Computed values

Crystal, Case, Theory, Remark, Result
CO adsorbed on Ir(111) with a precoverage of 3.9 CH nm⁻², supercell area of 1.03 nm², rev-vdW-DF2, this method missed its lab check on clean surfaces, E_ad (negative = bound) -2.01 eV; coverage-induced change in adsorption energy from the clean surface (positive if weaker) 0.17 eV
SiMe3(NEt2) adsorbed on β-Si3N4(0001) with 6.0 F and 6.0 NH per nm², associative (non-dissociative) adsorption at 0.67 nm⁻², rev-vdW-DF2//r²SCAN+rVV10, not checked against measurements, "energy of adsorption, negative when adsorption is favorable -0.47 eV"
"CH4 adsorbed on Si(111), with one H on each top Si atom", "coverage 0.87 per nm², intact", RPA+rSE@PBEsol//r²SCAN+rVV10, not checked against measurements, "energy of adsorption, negative when adsorption is favorable -0.08 eV"
Ru(0001) with adsorbed SiHF3, -, r²SCAN+rVV10//rev-vdW-DF2, the same calculation in rev-vdW-DF2 missed its lab check, E_ad (negative = bound) -0.33 eV; E_f [HF(g)/SiH4(g)/H2(g) reference] -4.49 eV
SiH2I2/a-SiO2 with 4.1 surface OH groups per nm², associative (non-dissociative) adsorption at 0.69 nm⁻², rev-vdW-DF2//r²SCAN+rVV10, "the same calculation in r2SCAN+rVV10 missed its lab check; one small patch, and a learned potential made the glass; the surface is metastable, as it has a lower form", "energy of adsorption, negative when adsorption is favorable -0.68 eV"
CpH/Rh(111), -, r²SCAN+rVV10//rev-vdW-DF2, the same calculation in rev-vdW-DF2 missed its lab check; the slab's lower magnetic state isn't used, "E_ad (negative = bound) -2.66 eV; E_f (vs. CH4(g), H2(g)) 4.10 eV"
"HfCl4 on H-terminated Si0.5Ge0.5(100)-(2×1), with one H per dimer atom", associative (non-dissociative) adsorption at 0.82 nm⁻², RPA+rSE@PBEsol//r²SCAN+rVV10, not checked against measurements; one random arrangement of the alloy, "energy of adsorption, negative when adsorption is favorable -0.61 eV"
SiI3CH2CHCH2 on Si-terminated NiSi2(111), -, optB88-vdW//rev-vdW-DF2, the same calculation in rev-vdW-DF2 missed its lab check, "E_ad (negative = bound) -1.41 eV; formation energy relative to CH4(g), SiH4(g), HI(g) and H2(g) -0.71 eV"
C2H4 adsorbed on TiN(111) with a full monolayer of O at the next N lattice sites and 1/3 ML H bonded to the O, associative (non-dissociative) adsorption at 1.08 nm⁻², r²SCAN+rVV10, not checked against measurements; an idealized termination, "energy of adsorption, negative when adsorption is favorable -0.39 eV"
Ti(OMe)4 adsorbed on bare α-Al2O3(0001), "coverage 0.73 per nm², intact", r²SCAN+rVV10, "not checked against measurements; counts from the monomer, though the vapour can be largely dimers", "energy of adsorption, negative when adsorption is favorable -5.47 eV"
"acetylacetone (enol) adsorbed on chlorinated rutile TiO2(110), with 2.6 terminal Cl and 2.6 bridging Cl per nm²", associative (non-dissociative) adsorption at 0.87 nm⁻², RPBE-D3//r²SCAN+rVV10, not checked against measurements; depends on the slab's thickness, "energy of adsorption, negative when adsorption is favorable -1.04 eV"
SiH2 on the hydroxylated (-111) facet of monoclinic-phase ZrO2 bearing 4.5 bridging OH nm⁻², associative (non-dissociative) adsorption at 0.75 nm⁻², HSE06-D3//r²SCAN+rVV10, not checked against measurements; a bond of the surface opens, "energy of adsorption, negative when adsorption is favorable -2.89 eV"
CO2 adsorbed on the Mo(110) surface precovered with 10.7 × 10^14 O atoms/cm², supercell area of 1.12 nm², r²SCAN+rVV10//rev-vdW-DF2, the same calculation in rev-vdW-DF2 missed its lab check on clean surfaces; the layer has a lower arrangement that the search missed, E_ad (negative = bound) -0.57 eV; coverage-induced change in adsorption energy from the clean surface (positive if weaker) 1.20 eV
CH3CCH adsorbed on Hf/N-terminated HfN(100), -, r²SCAN+rVV10//rev-vdW-DF2, the same calculation in rev-vdW-DF2 missed its lab check; the program warned about an electronic state, "E_ad (negative = bound) -2.10 eV; E_f (vs. CH4(g), H2(g)) 3.21 eV"
SiCl2 adsorbed on Si-terminated TaSi2(10-12), -, rev-vdW-DF2, this method missed its lab check, E_ad (negative = bound) -2.00 eV; E_f [HCl(g)/SiH4(g)/H2(g) reference] -2.20 eV
SiI2 surface species on NiSi(010) with Ni and Si in the outermost layer (axis lengths b < a < c), -, optB88-vdW//rev-vdW-DF2, the same calculation in rev-vdW-DF2 missed its lab check, E_ad (negative = bound) -3.05 eV; E_f [HI(g)/SiH4(g)/H2(g) reference] -3.17 eV
Cu(dmap)2 adsorbed on Al-terminated θ-CuAl2(001) precovered with 5.5 CH3 per nm², "1.83 nm² cell, dmap: 1-dimethylamino-2-propoxide", RPBE//rev-vdW-DF2, "the same calculation in rev-vdW-DF2 missed its lab check on clean surfaces; the surface itself rearranges; the layer rearranges into a higher form than its reference, and a lower one may exist", E_ad (negative = bound) -0.52 eV
SiHCl3 on the Mo/Si-terminated (110) surface of tetragonal MoSi2, -, optB88-vdW//rev-vdW-DF2, the same calculation in rev-vdW-DF2 missed its lab check, E_ad (negative = bound) -1.77 eV; E_f [HCl(g)/SiH4(g)/H2(g) reference] -4.27 eV
ZrCl4 adsorbate on a bare m-HfO2(001) slab, associative (non-dissociative) adsorption at 0.95 nm⁻², RPBE-D3//r²SCAN+rVV10, "not checked against measurements; partly dissociated, with a bond stretched by over 18%; the surface is metastable, as it has a lower form; a bond of the surface opens", "energy of adsorption, negative when adsorption is favorable -3.06 eV"
"H2O2 adsorbed on fluorinated wurtzite ZnO(10-10), with 11.9 F per nm²", "coverage 0.75 per nm², intact", rev-vdW-DF2//r²SCAN+rVV10, "not checked against measurements; the surface is metastable, as it has a lower form", "energy of adsorption, negative when adsorption is favorable -0.89 eV"
H2O2 adsorbed on bare AlN(10-10), "coverage 1.08 per nm², intact", RPBE-D3//r²SCAN+rVV10, "not checked against measurements; at best metastable, as a reacted form is lower in r2SCAN+rVV10", "energy of adsorption, negative when adsorption is favorable -1.58 eV"
Ti(CH3CH(CH3)O)4 adsorbed on Si-terminated C49-TiSi2(021) (axes a < c < b), -, rev-vdW-DF2, this method missed its lab check, "E_ad (negative = bound) -1.84 eV; formation energy relative to Ti(s), CH4(g), H2O(g) and H2(g) 2.40 eV"
SiMe3(NH2) adsorbed on bare Cu(111), associative (non-dissociative) adsorption at 1.14 nm⁻², r²SCAN+rVV10, this method missed its lab check, "energy of adsorption, negative when adsorption is favorable -1.01 eV"
SiH3(NMe2) adsorbed on bare β-Ga2O3(010), "coverage 0.73 per nm², intact", r²SCAN+rVV10, "not checked against measurements; the surface is metastable, as it has a lower form; at best metastable, as a reacted form is lower in r2SCAN+rVV10", "energy of adsorption, negative when adsorption is favorable -2.58 eV"